With HSE06, we obtain for Pt2Ag3Au3 intermetallic in Fmmm, no. 69 (remark: doubtful: the cell and its end members may not have kept one structure) a mixing enthalpy with respect to Pm-3m PtAg3 and Pm-3m PtAu3 of -35.74 meV/atom.